Calculated properties

At the r2SCAN meta-GGA level, Ni2Se3 (nickel selenide) in #167 shows an average DOS within approximately ±0.4 eV of the Fermi level of 0.561 states/eV per atom.
According to GFN1-xTB (tight binding), Nb5Se4 (niobium selenide) in #87 has an average DOS within approximately ±0.4 eV of the Fermi level of 1.450 states/eV per atom.
At the HSE12 level, TaNbC2 (tantalum niobium carbide) in #129 shows an average DOS within approximately ±0.4 eV of the Fermi level of 0.256 states/eV per atom.
According to HSE06 hybrid DFT, Hf3Ir3Co3AlIn2 in #44 has an average DOS within approximately ±0.4 eV of the Fermi level of 0.252 states/eV per atom, a spin polarization near E_F of 73.32 %, a maximum local spin moment of 1.641 μB and a ΔH_mix relative to HfIrCoAl (F-43m) and HfIrCoIn (F-43m) of 1.133 meV atom⁻¹.